* CsCuS4 (cesium copper sulfide) [P2_12_12_1, orthorhombic], hydrogen at an interstitial site (H_i), under the most favorable growth conditions for the defect: r2SCAN+rVV10 with HSE06 band edges energy of defect formation with the Fermi level at the gap centre 0.92 eV
* SrCu2GeSe4 [Ama2, orthorhombic], terbium substitutional on strontium (Tb_Sr), under the most favorable growth conditions for the defect: r2SCAN with HSE06 band edges energy of defect formation with the Fermi level at the gap centre 1.31 eV
* BeSiP2 [I-42d, tetragonal], carbon substitutional on phosphorus (C_P), under the most favorable growth conditions for the defect: r2SCAN with HSE06 band edges energy of defect formation with the Fermi level at the gap centre 1.60 eV
* beta-HfMo2O8 [C2/c, monoclinic], promethium substitutional on hafnium (Pm_Hf), under the most favorable growth conditions for the defect: r2SCAN with HSE06 band edges energy of defect formation with the Fermi level at the gap centre 1.69 eV
* orthorhombic Cu3AsS4, copper self-interstitial (Cu_i), under the most favorable growth conditions for the defect: r2SCAN with HSE06 band edges energy of defect formation with the Fermi level at the gap centre 1.60 eV
* Cd2SnGeP4 [I-4, tetragonal], antimony substitutional on germanium (Sb_Ge), under the most favorable growth conditions for the defect: r2SCAN with HSE06 band edges energy of defect formation with the Fermi level at the gap centre 0.92 eV
* La3CuSiS7 [P6_3, hexagonal], magnesium substitutional on lanthanum (Mg_La), under the most favorable growth conditions for the defect: r2SCAN with HSE06 band edges (remark: further charges may be stable) energy of defect formation with the Fermi level at the gap centre 0.98 eV
* Mg3CdTe4 (magnesium cadmium telluride) [P-4m2, tetragonal], hydrogen at an interstitial site (H_i), under the most favorable growth conditions for the defect: r2SCAN+rVV10 with HSE06 band edges energy of defect formation with the Fermi level at the gap centre 2.00 eV
* Mg3MoN4 [Pmn21], N vacancy, site 4b at 0.23 0.68 0.6, in equilibrium with the phases into which the crystal would decompose: r2SCAN with HSE06 band edges (remark: further charges may be stable) energy of defect formation with the Fermi level at the gap centre 2.08 eV
* WMoSe4 [P-6m2], Se on W's site, in the growth that favours it most: r2SCAN+rVV10 with HSE06 band edges (remark: further charges may be stable) energy of defect formation with the Fermi level at the gap centre 3.03 eV
* chalcostibite CuSbS2, cobalt substitutional on copper (Co_Cu), under the most favorable growth conditions for the defect: r2SCAN+rVV10 with HSE06 band edges energy of defect formation with the Fermi level at the gap centre 0.62 eV
* Ca3Ti2O7 (calcium titanium oxide) [Cmc2_1, orthorhombic], titanium self-interstitial (Ti_i), under the most favorable growth conditions for the defect: r2SCAN with HSE06 band edges (remark: further charges may be stable) energy of defect formation with the Fermi level at the gap centre -4.59 eV
* Sr5Ti2N6 [C2/c], Li on Sr's site, site 8f at 0.04 0.24 0.0, in the growth that favours it most: r2SCAN with HSE06 band edges (remark: further charges may be stable) energy of defect formation with the Fermi level at the gap centre 1.68 eV
* Ag2Ga2TeS3 [C2], Mg on Ga's site, in the growth that favours it most: r2SCAN with HSE06 band edges energy of defect formation with the Fermi level at the gap centre 0.77 eV
* B1 KH, neodymium substitutional on potassium (Nd_K), at the chemical potentials of the host's decomposition phases: r2SCAN with HSE06 band edges energy of defect formation with the Fermi level at the gap centre 0.74 eV
* Hg2Cd3SeS4 [I-4m2], S vacancy, site 4f at 0 0.5 0.65, in the growth that favours it most: r2SCAN+rVV10 with HSE06 band edges (remark: further charges may be stable) energy of defect formation with the Fermi level at the gap centre 1.16 eV